First-principles data

compound; system; functional; remark; result
Al at the Σ9 (111)/(-1-15)[1-10] asymmetric tilt grain boundary in fcc Cu; substituting for Cu, 1.0 solute atoms per nm²; PBEsol + Landauer transport; "the same calculation in r2SCAN missed its lab check on pure metals' clean boundaries; a lower structure may exist; may not be converged"; "specific resistance added to the clean boundary's 0.001 fΩ m²; specific resistance 0.145 fΩ m²; mean electron reflection probability (incident from the (111) grain) 13.3 %; mean electron reflection probability (incident from the (-1-15) grain) 14.7 %; Landauer conductance per area 0.9663 ×10¹⁵ S/m²"
boron-containing Σ = 3 (112)[1-10] symmetrical tilt boundary in face-centred cubic Ir; interstitial, 2.76 solute atoms per nm²; PBEsol + spin-orbit coupling + Landauer transport; "the same calculation in r2SCAN missed its lab check on pure metals' clean boundaries; may not be converged"; "specific resistance added to the clean boundary's -0.047 fΩ m²; specific resistance 0.555 fΩ m²; mean electron reflection probability 51.3 %; Landauer conductance per area 0.9249 ×10¹⁵ S/m²"
interstitial H at the asymmetric 52.2° grain boundary (3 -4 0)/(2 -11 10) (Σ75) in bcc Mo; site ranked 1 of 210 from the most stable by a learned potential, 0.67 solute atoms per nm²; LAK + Landauer transport; the same calculation in r2SCAN missed its lab check on pure metals' clean boundaries; "specific resistance added to the clean boundary's 0.010 fΩ m²; specific resistance 1.01 fΩ m²; mean electron reflection probability (incident from the (3 -4 0) grain) 53.8 %; mean electron reflection probability (incident from the (2 -11 10) grain) 53.0 %; Landauer conductance per area 0.5295 ×10¹⁵ S/m²"
W-containing (21-31) twin boundary (TB) in HCP Ru; substituting for Ru, 1.07 solute atoms per nm²; LAK + Landauer transport; "the same calculation in r2SCAN missed its lab check on pure metals' clean boundaries; may not be converged"; "specific resistance added to the clean boundary's 0.026 fΩ m²; specific resistance 0.805 fΩ m²; mean electron reflection probability 55.0 %; Landauer conductance per area 0.6838 ×10¹⁵ S/m²"
CsCl-type RuAl Σ5(210)[001] STGB decorated with O interstitials; 2.51 solute atoms per nm²; r2SCAN + Landauer transport; "this method missed its lab check on pure metals' clean boundaries; may not be converged"; "specific resistance added to the clean boundary's 0.27 fΩ m²; specific resistance 2.08 fΩ m²; mean electron reflection probability 73.5 %; Landauer conductance per area 0.3542 ×10¹⁵ S/m²"